Calculated properties

* nitrogen substituting for oxygen in amorphous indium gallium zinc oxide (In:Ga:Zn = 3:1:2), O site, original bond lengths Zn–O 1.93 Å, In–O 2.17 Å, Zn–O 2.22 Å, In–O 2.26 Å, E_F at the CBM, referenced to ½N2 and ½O2: HISS (remark: a learned potential made the glass; not checked against measurements, and a related check on crystals missed; one site in one model; includes a lasting rearrangement of the glass) formation energy of the defect in the +1 charge state 5.98 eV
* C (Fd-3m, cubic), Cl at a substitutional site, net magnetization 2 μB (q = -1), 1 μB (q = -2): r²SCAN (remark: one charge would lose its carrier to a band; this method missed its lab check) double acceptor level (−/2−) above E_v 4.62 eV, double acceptor level (−/2−) below E_c -0.27 eV
* Si(111) with a full layer of Cl, one on each top Si atom, etch step (*Si)3SiCl + H(g) → (*Si)2SiHCl + *Si• (H• breaking the Si-Si back bond), 1.15 nm² supercell: transition-state theory on HSE06-D3(BJ)//r2SCAN+rVV10 with a CCSD(T) cluster correction (remark: this method missed its lab check on barriers; semilocal DFT tends to lower or remove radicals' barriers; the saddle may be that of another motion) lg(r/s⁻¹) per free surface site at 25 °C, starting from the gas at a pressure of 1 Torr -0.4, lg(r/s⁻¹) per free surface site at 250 °C, starting from the gas at a pressure of 1 Torr 2.0, lg(r/s⁻¹) per free surface site at 600 °C, starting from the gas at a pressure of 1 Torr 3.2
* Sn transport along the coincidence interface of Cu(111) with β-Si3N4(0001), surface cell ratio 9:1, misorientation 0°, ε1 = -0.3% and ε2 = -0.3% in Si3N4: r²SCAN (remark: this method missed its lab check; an idealized interface; may depend on the cell's width) migration energy of the Sn interstitial or interstitialcy along [-101] 2.23 eV, migration energy of the Sn interstitial or interstitialcy along [1-21] 2.23 eV
* amorphous 1:3:6 indium-gallium-zinc oxide, Ga atom (bonded to 4 O; 3.22 Å from the defect) at interstitial H (charge +1; as a hydroxyl; nearest metals Zn at 2.3 Å, Zn at 2.4 Å, Zn at 2.5 Å, Ga at 2.8 Å and Zn at 2.8 Å): r²SCAN (remark: such values missed their lab check; a learned potential made the glass) ⁷¹Ga QCC (C_Q) 14.5 MHz, EFG tensor asymmetry 0.79
* [WO3Cl2]3- in aqueous media, tbp, doublet: B3LYP-D4/C-PCM with no outer waters vibrational ZPE 22.7 kJ mol⁻¹, coordination number of tungsten 5
* Si3H8 adsorbate on RuSi(110) in the CsCl structure, terminated by both Ru and Si, carrying 12.3 preadsorbed O per nm², supercell area of 0.97 nm²: rev-vdW-DF2 (remark: the surface itself rearranges; the layer rearranges into a lower form than its reference; an adsorbed state may be short-lived; it may split as it lands; the layer has a lower arrangement that the search missed; the search may have missed a lower arrangement of the layer; may include a further rebuilding of the surface) net QTAIM charge on the adsorbate 0.13 e, work-function difference between the surface with and without the adsorbate -0.58 eV, highest unscaled harmonic adsorbate frequency ω_max 2196 cm⁻¹
* O-vacancy complex with 2 N in place of 2 neighboring O, near the interface between amorphous Al2O3 and the amorphous InGaZnO4 beneath it, 6.4 Å deep in a-InGaZnO4, measured from interface 1: r²SCAN (remark: one site in one model; the glass itself may hold the carrier; a nearby site is lower; a lower state of another sort isn't counted; includes a wider rearrangement of the stack; an unsure charge correction; the same calculation in HSE06 missed its lab check) E(+6/+5) − E_V, with E_V of amorphous InGaZnO4 0.21 eV
* m-HfO2, complex formed by a Lu-on-Hf substitution and a W-on-Hf substitution, charge 0, spin 1/2, about C1 symmetry, nucleus: Hf with 7 O at 2.04 to 2.32 Å, 3.41 Å from the atom with the most spin: PBEsol on HSE06 geometries Voronoi spin population of the atom 0.013 electrons
* Ge–O bond hydrolysis of GeH3-OH in water, model with 3 extra explicit waters, reacting associatively in pure water: ωB97M-V/C-PCM//B3LYP-D4 (remark: this method missed its lab check; in ωB97M-V/SMD it lies below a neighboring minimum, so is no barrier from that side) Gibbs free energy of the first transition state (Ge-O bond formation and 2 H transfers) relative to the separated reactants at 25 °C 99.1 kJ mol⁻¹
* a-Ga-Zn-O (cation ratio Ga:Zn = 2:1), O atom (bonded to 2 Ga and 1 Zn; 2.67 Å from the defect) at an O vacancy (charge +2; the missing O was bonded to 3 Ga; nearest metals Ga at 2.5 Å, Ga at 3.3 Å, Zn at 3.3 Å, Zn at 3.4 Å and Ga at 3.5 Å): r²SCAN (remark: not checked against measurements; a learned potential made the glass; includes a lasting rearrangement of the glass; without the cell's charged background, about 0.2 eV higher per unit of positive charge; with the core hole its sign may differ) O 1s XPS binding energy shift (initial-state approximation) referenced to the mean of all O sites in the defect-free film 0.19 eV, initial-state chemical shift of the O 1s XPS binding energy from the same atom's defect-free value 0.17 eV
* amorphous 1:1:2 indium-gallium-zinc oxide, In atom (neighbours O at 2.09, 2.09, 2.28 and 2.34 Å; nearest metal Zn at 3.00 Å; 1.6 Å from the defect) with the most spin in its sphere at an O vacancy with one H 4.7 Å away (charge 0; as H on metal; the missing O was bonded to 1 In and 2 Zn; the metals nearest to the vacant site are In at 1.6 Å, Zn at 2.2 Å, Zn at 2.4 Å, Zn at 3.1 Å and Ga at 3.4 Å): r²SCAN (remark: not checked against measurements; a learned potential made the glass; it may ionize in a larger cell; this method's Ga and In couplings were 30 to 70% too small in two measured radicals; the isotropic part lacks core polarization; this form is never the stable one in HSE06) isotropic hyperfine parameter a for In-115 3287 MHz, A_min(¹¹⁵In) (hyperfine principal value of smallest magnitude) 3214 MHz, ¹¹⁵In A-tensor principal value (middle by absolute value) 3219 MHz, largest-magnitude principal value of the ¹¹⁵In hyperfine tensor 3427 MHz
* 4H-SiC, Ta-on-Si substitution, 4H polytype, charge 0, spin 1/2, on the quasi-cubic site of Si, about C1 symmetry, nucleus: Si with 4 C at 1.86 to 1.91 Å, 3.04 Å from the atom with the most spin: r2SCAN on HSE06 geometries (remark: not fully relaxed; the isotropic part lacks core polarization) isotropic HFCC of ²⁹Si -76.8 MHz, A_dip(²⁹Si) (A∥ = A_iso + 2A_dip) -1.88 MHz
* zinc-blende AlAs, complex formed by a Be-on-Al substitution and an As vacancy, charge 0, atom: Be with 3 As at 2.21 to 2.22 Å, part of the defect: HSE06 ΔSCF on r2SCAN geometries (remark: such values missed their lab check, which had only other elements; one k-point can split like atoms by about 0.3 eV) Be 1s XPS chemical shift vs. Be on the Al site (q = -1) 0.85 eV
* a-In-Zn-O (cation ratio In:Zn = 1:3), O atom (bonded to 1 In and 3 Zn; 2.69 Å from the defect) at an O vacancy (charge +2; the missing O was bonded to 1 In and 3 Zn; nearest metals Zn at 2.3 Å, Zn at 2.3 Å, Zn at 2.5 Å, In at 2.5 Å and Zn at 3.1 Å): r²SCAN (remark: such values missed their lab check; a learned potential made the glass; includes a lasting rearrangement of the glass) ¹⁷O quadrupolar coupling constant C_Q 3.23 MHz, EFG tensor asymmetry 0.18
* (OH + H)/Ge(100)-(2×1) (one pair per dimer, all OH on one side of the row), F atom (bonded to Ge of the surface) of reacted NF3 (split into F2N (on Ge) and F (on Ge)), coverage 0.78 × 10¹⁴ cm⁻²: r2SCAN ΔSCF on r2SCAN+rVV10 geometries (remark: not checked against measurements; other products may be lower) F 1s binding energy shift relative to F bonded to N in gas-phase NF3 -5.76 eV, initial-state contribution to the fluorine 1s chemical shift from fluorine bonded to nitrogen in NF3 vapour -3.26 eV, final-state contribution to the F 1s core-level shift relative to F bonded to N in gas-phase NF3 -2.50 eV
* gas-phase dissociative electron attachment e⁻ + WO2(OtBu)2 → WO(OtBu)2⁻ + O: B2GP-PLYP-D3(BJ)//ωB97X-D3(BJ) (remark: not checked against measurements) E_th (thermochemical, 0 K) 6.77 eV
* sapphire (Al2O3), migration of the vanadium interstitial, path: the lowest for long-range travel along one line, charge +2: HSE06 (remark: not checked against measurements) migration energy 3.40 eV, volume of migration, defined as +∂E_m/∂p 7.4 Å³
* SiO2(101) (α-cristobalite, 4.9 single silanols/nm²), reaction O-Ga(NMe2)2* + H2O → O-Ga(NMe2)(OH)* + HNMe2 (co-reactant's ligand exchange; following O-H* + Ga(NMe2)3 → O-Ga(NMe2)2* + HNMe2; the grafted Ga is bonded to one O and one OH of the surface), cell area 1.63 nm²: HSE06-D3(BJ)//r2SCAN+rVV10 (remark: not checked against measurements) reactant adsorption energy (negative if bound) -0.89 eV, ΔE_rxn (separated reactants → separated products) -0.16 eV, ΔE_rxn (separated reactants → separated products, best site found) -0.23 eV, reaction energy ΔE from non-interacting reactants to adsorbed products, desorption not included -1.40 eV, desorption energy of the gas-phase product 1.24 eV
* bare Mo(110), surface Mo atom (bonded to 10 Mo, and to F and Ta of the adsorbate; level with the adsorbate-free surface's top heavy atom) beside intact adsorbed TaF5, coverage 0.89 per nm²: r2SCAN ΔSCF on r2SCAN+rVV10 geometries (remark: its lab check passed, but had no case like this; partly dissociated, with a bond stretched by over 18%) Mo 3d5/2 BE (vs. E_F, one-point calibration to experiment) 227.64 eV, XPS chemical shift of Mo 3d5/2 from the substrate component -0.26 eV, ΔBE_initial(Mo 3d5/2) vs. substrate peak -0.25 eV, final-state relaxation term in BE(Mo 3d5/2) − BE(substrate Mo 3d5/2) -0.01 eV
* bixbyite In2O3 (Ia-3, cubic), complex formed by a Mg-on-In substitution and an In vacancy, minimum-energy configuration at every charge state: HSE06 (remark: the pair may not be bound; the supercell may bias an open shell's anisotropy; its two charges lie on unlike sites or axes; a charge isn't stable at this strain; not checked against measurements) ε(-1/-3) − E_VBM at +2% (001) biaxial strain, lowest-energy orientation 2.491 eV
* parallel bilayer of CdI2 in AbC CaB stacking, stacking listed bottom to top, anions in uppercase: HSE06-D3(BJ) on r2SCAN+rVV10 geometries (remark: not checked against measurements; sensitive to the layer spacing, which this method didn't relax) energy difference ΔE from the AbC AbC configuration 109.58 meV per unit cell
* aluminum with 2 N(CH3)2 ligands on the Al/Ru-terminated RuAl(110) surface: rev-vdW-DF2 (remark: this method missed its lab check) formation energy w.r.t. Al(s) + CH4(g) + NH3(g) + H2(g) 1.03 eV
* hexagonal BN, complex formed by a Be-on-B substitution and a Be-on-B substitution, at the measured lattice, charge +1, spin 3/2, about C1 symmetry, nucleus: N with 1 B at 1.43 Å and 2 Be at 1.58 to 1.62 Å, with the most spin: PBEsol on HSE06 geometries ¹⁴N Fermi contact hyperfine constant 4.96 MHz, ¹⁴N anisotropic hyperfine constant b (A∥ = a + 2b) 8.97 MHz, ¹⁴N nuclear quadrupole coupling constant 4.44 MHz, Voronoi spin population of the atom 0.634 electrons
* bare Al(111) substrate, ordered monolayer of the phosphonic acid C12H27O3P (R-PO(OH)2 → RPO3H* + ½ H2, R = dodecyl): rev-vdW-DF2 (remark: not checked against measurements; a thicker slab binds a little more weakly; a small difference, which magnifies errors) ΔE_rxn per additional molecule for a coverage change from 3.63 to 4.15 nm⁻² (exothermic if negative) -3.1 eV, ΔE_rxn per additional molecule for a coverage change from 4.15 to 4.84 nm⁻² (exothermic if negative) -3.0 eV
* a-In-Zn-O (cation ratio In:Zn = 1:1), O atom (of a hydroxyl; neighbours Zn at 2.03 Å (which has 4 O), In at 2.22 Å (6 O), In at 2.41 Å (5 O); H at 0.980 Å; 0.98 Å from the defect) at interstitial H (charge +1; as a hydroxyl; nearest metals In at 2.4 Å, Zn at 2.4 Å, In at 2.7 Å, Zn at 2.7 Å and In at 2.7 Å), 1 eV broadening, energies calibrated against the measured ZnO peak: r2SCAN with a full core hole (remark: such values missed their lab check; a learned potential made the glass) rising-edge energy at 0.25 Mb in the O K-edge absorption spectrum 533.26 eV, intensity-weighted mean energy of the O K-edge absorption (528–548 eV) 539.25 eV, energy of the 1st of 2 peaks in the oxygen K-edge X-ray absorption spectrum 535.5 eV, O K-edge photoabsorption peak location (no. 2 of 2) 539.7 eV
* monoclinic ZrO2 (P21/c, monoclinic), complex formed by a Nb-on-Zr substitution and an O vacancy, charge -1, spin 1, on the O site with 4 Zr at a mean 2.21 Å, about C1 symmetry, nucleus: O with 3 Zr at 2.14 to 2.23 Å and 1 Nb at 2.25 Å, 2.25 Å from the atom with the most spin: r2SCAN on HSE06 geometries (remark: in a test radical the isotropic part was over 25% off the all-electron value) isotropic ¹⁷O HFCC -1.70 MHz, anisotropic ¹⁷O hyperfine coupling constant b (A∥ = a + 2b) 1.22 MHz
* a-In-Zn-O (cation ratio In:Zn = 1:5), hydroxyl's O at interstitial H (charge +1): LAK with a full core hole on r2SCAN geometries (remark: such values missed their lab check; a learned potential made the glass; some sites include a lasting rearrangement of the glass) average defect-induced shift in the oxygen K-edge absorption onset over 27 sites, each referenced to the same atom without the defect 1.67 eV, O K-edge absorption onset shift relative to the same atom without the defect, minimum over 27 sites 0.63 eV, shift of the O K-edge absorption threshold with respect to the same atom in the absence of the defect, maximum across 27 sites 2.28 eV, spread (1 s.d.) of the X-ray absorption onset shift at the oxygen K edge among 27 sites 0.41 eV, avg. O K-edge XAS ΔE_onset (6 sites bonded to 1 In + 2 Zn, ref. same atom without defect) 1.91 eV, mean O K-edge threshold shift with respect to the defect-free structure at the same site, 19 sites bonded to 3 Zn 1.60 eV
* splitting of Ta(CH3)3Cl2* into Ta(CH3)2Cl2* and CH3* on the silicon-terminated (10-12) face of TaSi2 already carrying 13.8 adsorbed hydrogen atoms per square nanometer, supercell area of 1.53 nm²: r2SCAN+rVV10//rev-vdW-DF2 (remark: the same calculation in rev-vdW-DF2 missed its lab check on clean surfaces' barriers; the surface itself rearranges; it binds differently on the clean surface) transition-state energy relative to that on the clean surface, both referenced to the gas phase 1.28 eV
* F-43m SiGe host with vanadium incorporated at 1.56% of the silicon lattice positions (3.7×10²⁰ cm⁻³), ordered alloy, periodically repeated neutral dopants, lattice constants fixed at the undoped r2SCAN values, no SOC: r²SCAN (remark: the same calculation in HSE06 missed its lab check) theoretical energy gap change of the dopant-free host with an equal number of holes in a homogeneous neutralizing background 0.008 eV, optical effective mass m*_opt of the dopant-free host with as many holes and a uniform neutralizing background 0.299 m0, unscreened free-carrier plasma energy of the dopant-free host under p-type jellium doping to the same carrier concentration 1.30 eV
* non-crystalline Si3N4 with surface concentrations [NH2] = 4.3 nm⁻² and [NH] = 4.3 nm⁻², etch step (*N)SiF3 + HF(g) + HF(g) → *NH + HF(g) + SiF4(g) (HF breaking the last Si-N back bond, with a second HF as the proton's relay; once the site has reacted with 2 HF), Si center with bond distances of 1.57, 1.58 and 1.59 Å to F and 1.68 Å to N before reaction, 1.68 Å bond cleaved, 1.16 nm² simulation cell: r2SCAN+rVV10 (remark: this method missed its lab check on barriers; a barrierless path may exist; a higher saddle may lie on the way; its edge-sharing tetrahedra may be unusually reactive; one patch of a glass that a learned potential made; one site of one small amorphous model; the by-product is still bonded; the reference surface relaxed to a lower form; the saddle covers only a later part of the step; the saddle covers only part of the step; the surface is metastable, as it has a lower form) transition-state energy relative to the adsorbed products 0.56 eV
* amorphous InGaZnO4, O atom (bonded to 2 In, 1 Ga and 1 Zn; 2.87 Å from the defect) at an O vacancy with one H 2.4 Å away (charge -1; as H on metal; the missing O was bonded to 3 In and 1 Ga; the metals nearest to the vacant site are Ga at 1.4 Å, In at 1.9 Å, In at 2.1 Å, In at 2.5 Å and Ga at 3.4 Å): r²SCAN (remark: not checked against measurements; a learned potential made the glass; it may ionize in a larger cell; metals trap two of the electrons, and in HSE06 such forms are almost never as stable as charge +1; without the cell's charged background, about 0.2 eV higher per unit of positive charge; with the core hole its sign may differ) O 1s XPS binding energy shift (initial-state approximation) referenced to the mean of all O sites in the defect-free film 0.69 eV, initial-state chemical shift of the O 1s XPS binding energy from the same atom's defect-free value 0.01 eV